First-principles data

Within r2SCAN, monoclinic Zr2V4H (Cm, monoclinic) (spin polarisation off) is found to have a theoretical density of 6.33 g cm⁻³, a cohesive energy (E_coh) of 4.68 eV/atom and a D(EF) of 1.652 per eV per atom.
Within r2SCAN, orthorhombic Sc4CSe3 (Cmmm, orthorhombic) is found to have a theoretical density of 4.82 g cm⁻³, a cohesive energy (E_coh) of 5.52 eV/atom and a D(EF) of 0.361 per eV per atom.
Within r2SCAN, tetragonal Fe3Co (P4/mmm, tetragonal) is found to have a theoretical density of 8.17 g cm⁻³, an E_compound − E_competing phases of -1 meV atom⁻¹, a cohesive energy (E_coh) of 4.81 eV/atom and a D(EF) of 0.32 per eV per atom.
triclinic Mn16Si15O45(CO3) (P1, triclinic) was studied in r²SCAN+U, where its theoretical density equals 3.76 g cm⁻³ and its E_compound − E_competing phases equals 23 meV atom⁻¹.
Within r²SCAN+rVV10, Sr2RhZn (R3m) is found to have a theoretical density of 4.48 g cm⁻³, an E_compound − E_competing phases of -43 meV atom⁻¹, a cohesive energy (E_coh) of 3.19 eV/atom and a D(EF) of 0.79 per eV per atom.
Experimentally, AgCd2GaS4 (Pmn21) has a density of 4.726 g/cm³ (orthorhombic, X-ray density). AgCd2GaS4 (Pmn21) was studied in r2SCAN, where its theoretical density equals 4.69 g cm⁻³, its E_compound − E_competing phases equals -1 meV atom⁻¹ and its cohesive energy (E_coh) equals 3.18 eV/atom.
orthorhombic Ta24W7Co (Fmmm, orthorhombic) was studied in r2SCAN, where its theoretical density equals 17.07 g cm⁻³, its E_compound − E_competing phases equals 19 meV atom⁻¹, its cohesive energy (E_coh) equals 7.91 eV/atom and its D(EF) equals 0.87 per eV per atom.
Within r²SCAN+D4, trigonal SiAs4Te7 (P-3m1, trigonal) is found to have a theoretical density of 6.14 g cm⁻³ and an E_compound − E_competing phases of 80 meV atom⁻¹.
Within r2SCAN, orthorhombic ZrPdSb (Pnma, orthorhombic) is found to have a theoretical density of 8.97 g cm⁻³, an E_compound − E_competing phases of 29 meV atom⁻¹, a cohesive energy (E_coh) of 4.92 eV/atom and a D(EF) of 0.41 per eV per atom.
monoclinic Ag8Hg4Sn3MoSe16 (Cm, monoclinic) was studied in r²SCAN+rVV10, where its theoretical density equals 6.43 g cm⁻³, its E_compound − E_competing phases equals 73 meV atom⁻¹ and its cohesive energy (E_coh) equals 2.98 eV/atom.
Within r²SCAN+rVV10, Y4RhAg (F-43m) is found to have a theoretical density of 6.21 g cm⁻³, an E_compound − E_competing phases of 0 meV atom⁻¹, a cohesive energy (E_coh) of 4.83 eV/atom and a D(EF) of 0.82 per eV per atom.
Within r²SCAN+U, NaCr3O8 (C2/m) is found to have a theoretical density of 3.24 g cm⁻³ and an E_compound − E_competing phases of -22 meV atom⁻¹.